{"compound": "CdHgTe₅Zn₃", "space_group": "Cm", "method": "PBEsol+D3(BJ)", "remark": "doubtful: it includes the strain energy of another functional's geometry", "ΔE_f [eV/atom]": -0.25}
{"compound": "HfSe₄Sn", "space_group": "P4̄m2", "system": "at a pressure of 2 GPa", "method": "GGA-PBEsol", "density of states N(E) averaged over approximately E_F ± 0.2 eV [states/eV per atom]": 0.196}
{"compound": "AlBi₂FeO₆", "space_group": "Pmm2", "method": "vdW-DF-C09", "remark": "not the ground state", "maximum spin magnetic moment on a single atom [μ_B]": 3.905}
{"compound": "α-cristobalite SiO2", "space_group": "P41212", "method": "GGA-PBE", "relative total energy (P3121 phase taken as zero) [meV per atom]": -7.69}
{"compound": "RuNi2Ga", "space_group": "Fm-3m", "method": "PET-OMat-S (machine-learned potential)", "remark": "without LO-TO splitting", "maximum zone-center phonon frequency (no LO-TO splitting) [cm⁻¹]": 199}
{"compound": "Ge₂NiPd", "space_group": "Pmn2₁", "method": "vdW-DF", "density of states N(E) averaged over approximately E_F ± 0.2 eV [states/eV per atom]": 0.384}
{"compound": "Nb₄Se₅Te₃", "space_group": "P3m1", "method": "DFT-LDA", "remark": "doubtful", "density of states N(E) averaged over approximately E_F ± 0.4 eV [states/eV per atom]": 0.779}
{"compound": "In₂PSb", "space_group": "P4̄m2", "method": "DFT-LDA", "ΔE_f [eV/atom]": -0.10}
{"compound": "S₃SeSn₂", "space_group": "P3m1", "method": "PBEsol+D3", "calculated band gap E_g [eV]": 0.56}
{"compound": "MgW2", "space_group": "Fd-3m", "method": "DFT-LDA", "calculated band gap E_g [eV]": 0.00}
{"compound": "Ce₂LuO₆Y", "space_group": "P3m1", "method": "GGA-PBEsol", "ΔE_f [eV/atom]": -3.49}
{"compound": "SSeZn₂", "space_group": "R3m", "method": "PBE+D3", "calculated band gap E_g [eV]": 1.48}
{"compound": "Au₂Ni₃Sn₂", "space_group": "Cm", "system": "-2.4% [010] uniaxial strain", "method": "GGA-PBE", "d_max from Ni to its first coordination shell [Å]": 2.790, "mean transverse strain ε_trans [%]": 1.020}
{"compound": "L12 TiPd3", "space_group": "Pm-3m", "method": "GGA-PBEsol", "remark": "doubtful", "density of states N(E) averaged over approximately E_F ± 0.2 eV [states/eV per atom]": 0.326}
{"compound": "GaAl2", "space_group": "P-3m1", "method": "GGA-PBE", "density of states N(E) averaged over approximately E_F ± 0.2 eV [states/eV per atom]": 0.387, "mean magnitude of the group velocity on the Fermi surface [10⁵ m/s]": 14.38}
{"compound": "cubic perovskite BaO₃Ti", "system": "(001) biaxial strain, ε = -1.5%", "method": "GW (G0W0 from LDA)", "calculated minimum direct band gap [eV]": 3.289, "measured": "unstrained BaO3Ti (Pm-3m): band gap = 3.41 eV (thermal gap from high-temperature equilibrium conductivity (above 600 C), conductivity minimum vs PO2)"}